Computed values

When ZrFeIrAl (F-43m) is calculated with r2SCAN, the n(Al 3p) per atom summed over filled states is 2.4 and the normalized first moment of the occupied Al 3p projected density of states about the VBM is -3.46 eV.
We ran r2SCAN on BaIn₆Ga₂ (P4/mmm) and found that its n(Ga 4s) per atom summed over filled states is 1.2, its gallium 4s band centre (filled states only, Fermi level at zero) is -6.23 eV, its n(Ga 4p) per atom summed over filled states is 2.4 and its gallium 4p band centre (filled states only, Fermi level at zero) is -2.89 eV.
When NiPd3Sb12 (R-3) is calculated with r2SCAN+rVV10, the n(Sb 5p) per atom summed over filled states is 3.2 and the antimony 5p band centre (filled states only, Fermi level at zero) is -3.58 eV.
We ran r2SCAN+rVV10 on SrAuBi2 (Cmcm) and found that its n(Au 5d) per atom summed over filled states is 9.7, its gold 5d band centre (filled states only, Fermi level at zero) is -4.78 eV, its n(Bi 6s) per atom summed over filled states is 1.9, its bismuth 6s band centre (filled states only, Fermi level at zero) is -11.01 eV, its n(Bi 6p) per atom summed over filled states is 3.6 and its bismuth 6p band centre (filled states only, Fermi level at zero) is -2.85 eV.
When CaHf₂ZrN₄ (Imma) is calculated with r2SCAN, the n(Hf 5d) per atom summed over filled states is 2.2, the hafnium 5d band centre (filled states only, Fermi level at zero) is -4.70 eV, the n(Zr 4d) per atom summed over filled states is 2.5, the zirconium 4d band centre (filled states only, Fermi level at zero) is -3.95 eV, the n(N 2p) per atom summed over filled states is 4.3 and the nitrogen 2p band centre (filled states only, Fermi level at zero) is -4.78 eV.
When Al₂V₂O₇ (C2/c) is calculated with r2SCAN+U, the n(Al 3p) per atom summed over filled states is 0.6, the normalized first moment of the occupied Al 3p projected density of states about the VBM is -5.90 eV, the n(V 3d) per atom summed over filled states is 3.0, the normalized first moment of the occupied V 3d projected density of states about the VBM is -4.12 eV, the n(O 2p) per atom summed over filled states is 5.0 and the normalized first moment of the occupied O 2p projected density of states about the VBM is -4.73 eV.
We ran r2SCAN+rVV10 on RbLaSiTe4 (P21/m) and found that its n(Te 5s) per atom summed over filled states is 1.8, its normalized first moment of the occupied Te 5s projected density of states about the VBM is -10.55 eV, its n(Te 5p) per atom summed over filled states is 4.5 and its normalized first moment of the occupied Te 5p projected density of states about the VBM is -2.00 eV.
When C₇H₁₂O₁₀PbS (P1̄) is calculated with r2SCAN+rVV10, the n(Pb 6s) per atom summed over filled states is 1.9, the normalized first moment of the occupied Pb 6s projected density of states about the VBM is -5.33 eV, the n(Pb 6p) per atom summed over filled states is 0.8, the normalized first moment of the occupied Pb 6p projected density of states about the VBM is -4.08 eV, the n(H 1s) per atom summed over filled states is 0.4 and the normalized first moment of the occupied H 1s projected density of states about the VBM is -6.90 eV.
When BiMg2MnO6 (R3) is calculated with r2SCAN+U, the n(O 2p) per atom summed over filled states is 5.1 and the normalized first moment of the occupied O 2p projected density of states about the VBM is -3.33 eV.
When Mn₃Au₅ (C2/m) is calculated with r2SCAN, the n(Mn 3d) per atom summed over filled states is 5.5, the manganese 3d band centre (filled states only, Fermi level at zero) is -3.55 eV, the n(Au 5d) per atom summed over filled states is 9.7 and the gold 5d band centre (filled states only, Fermi level at zero) is -4.93 eV.
We ran r2SCAN on otavite (cadmium carbonate) and found that its n(Cd 4d) per atom summed over filled states is 10, its normalized first moment of the occupied Cd 4d projected density of states about the VBM is -6.37 eV, its n(C 2p) per atom summed over filled states is 1.4, its normalized first moment of the occupied C 2p projected density of states about the VBM is -6.33 eV, its n(O 2p) per atom summed over filled states is 4.9 and its normalized first moment of the occupied O 2p projected density of states about the VBM is -3.60 eV.
We ran r2SCAN on HfMoCo₄ (F4̄3m) and found that its n(Hf 5d) per atom summed over filled states is 3.2, its hafnium 5d band centre (filled states only, Fermi level at zero) is -2.61 eV, its n(Mo 4d) per atom summed over filled states is 5.5, its molybdenum 4d band centre (filled states only, Fermi level at zero) is -2.05 eV, its n(Co 3d) per atom summed over filled states is 7.7 and its cobalt 3d band centre (filled states only, Fermi level at zero) is -2.69 eV.
When Y₂ScPt₄Ga₃ (P4̄m2) is calculated with r2SCAN, the n(Y 4d) per atom summed over filled states is 1.9, the yttrium 4d band centre (filled states only, Fermi level at zero) is -2.77 eV, the n(Sc 3d) per atom summed over filled states is 1.8, the scandium 3d band centre (filled states only, Fermi level at zero) is -2.57 eV, the n(Pt 5d) per atom summed over filled states is 8.9 and the platinum 5d band centre (filled states only, Fermi level at zero) is -3.88 eV.
When RbMgHF₂ (P4/mmm) is calculated with r2SCAN, the n(Rb 4p) per atom summed over filled states is 6.0, the normalized first moment of the occupied Rb 4p projected density of states about the VBM is -8.78 eV, the n(H 1s) per atom summed over filled states is 1.7, the normalized first moment of the occupied H 1s projected density of states about the VBM is -0.42 eV, the n(F 2p) per atom summed over filled states is 5.8 and the normalized first moment of the occupied F 2p projected density of states about the VBM is -3.61 eV.
When CaSmCuO₃Cl (P4/nmm) is calculated with r2SCAN+U, the n(Cl 3p) per atom summed over filled states is 5.7 and the normalized first moment of the occupied Cl 3p projected density of states about the VBM is -3.03 eV.
When K₄ZnU₃N₈ (R3̄m) is calculated with r2SCAN, the n(K 3p) per atom summed over filled states is 6.0, the normalized first moment of the occupied K 3p projected density of states about the VBM is -14.14 eV, the n(Zn 3d) per atom summed over filled states is 10, the normalized first moment of the occupied Zn 3d projected density of states about the VBM is -5.96 eV, the n(U 6d) per atom summed over filled states is 2.0 and the normalized first moment of the occupied U 6d projected density of states about the VBM is -2.87 eV.
We ran r2SCAN on Ge19P4Br4 (P-43n) and found that its n(Ge 4s) per atom summed over filled states is 1.3, its normalized first moment of the occupied Ge 4s projected density of states about the VBM is -8.15 eV, its n(Ge 4p) per atom summed over filled states is 2.6, its n(P 3p) per atom summed over filled states is 3.4, its n(Br 4p) per atom summed over filled states is 5.5 and its normalized first moment of the occupied Br 4p projected density of states about the VBM is -1.44 eV.
We ran r2SCAN on ZnGa₂Al₉ (P4/mmm) and found that its n(Al 3p) per atom summed over filled states is 2.1 and its aluminum 3p band centre (filled states only, Fermi level at zero) is -4.67 eV.
We ran r2SCAN+rVV10 on C₁₂H₁₀B₂N₂O₂ (P2₁/c) and found that its n(O 2p) per atom summed over filled states is 4.6, its normalized first moment of the occupied O 2p projected density of states about the VBM is -5.46 eV, its n(N 2p) per atom summed over filled states is 4.0 and its normalized first moment of the occupied N 2p projected density of states about the VBM is -5.89 eV.
When Y₁₀Ge₃Te₃ (P6̄2m) is calculated with r2SCAN, the n(Te 5s) per atom summed over filled states is 1.6, the tellurium 5s band centre (filled states only, Fermi level at zero) is -12.94 eV, the n(Te 5p) per atom summed over filled states is 4.3 and the tellurium 5p band centre (filled states only, Fermi level at zero) is -4.79 eV.
When Lu₁₅ZrO₂₄ (C2) is calculated with r2SCAN, the n(O 2p) per atom summed over filled states is 4.9 and the oxygen 2p band centre (filled states only, Fermi level at zero) is -6.84 eV.
When Ti₃Fe₈Al (P3m1) is calculated with r2SCAN, the n(Ti 3d) per atom summed over filled states is 2.9, the titanium 3d band centre (filled states only, Fermi level at zero) is -1.98 eV, the n(Fe 3d) per atom summed over filled states is 6.8, the iron 3d band centre (filled states only, Fermi level at zero) is -2.53 eV, the n(Al 3p) per atom summed over filled states is 2.7 and the aluminum 3p band centre (filled states only, Fermi level at zero) is -3.54 eV.
We ran r2SCAN on Sr₂Pd₃ (Immm) and found that its n(Pd 4d) per atom summed over filled states is 9.6 and its palladium 4d band centre (filled states only, Fermi level at zero) is -2.59 eV.
We ran r2SCAN on Pd₉In₂Sn (P4/mmm) and found that its n(Pd 4d) per atom summed over filled states is 9.4, its palladium 4d band centre (filled states only, Fermi level at zero) is -2.52 eV, its n(In 5s) per atom summed over filled states is 1.1, its indium 5s band centre (filled states only, Fermi level at zero) is -5.91 eV, its n(In 5p) per atom summed over filled states is 1.9 and its indium 5p band centre (filled states only, Fermi level at zero) is -3.60 eV.